Task: estimate the r²SCAN+U and HSE06 result for CaNi4O8 (space group R-3m).
Answer: static relative permittivity 10.0

Task: estimate the HSE06 result for NbO(PO4) (space group Pna21).
Answer: ion-clamped dielectric constant 3.56, n 1.89, birefringence δ 0.098, reflectivity below the band gap 0.094 and electronic polarizability volume 11.2 Å³ per formula unit

Task: estimate the r²SCAN+U and HSE06 result for CaFeV(P2O7)2 (space group P1) (remark: signs depend on the cell's orientation).
Answer: e31 -0.58 C m⁻², e32 -0.26 C m⁻², e33 -0.76 C m⁻², e34 0.02 C m⁻², e35 0.31 C m⁻² and e36 -0.26 C m⁻²

Task: estimate the r2SCAN result for Co1 Ga1 La3 S7 (space group P63) (T = 300 K).
Answer: median phonon MFP for thermal transport 45 nm, median speed of heat-carrying phonons 2.3 km/s and median phonon scattering time for heat-carrying modes 13 ps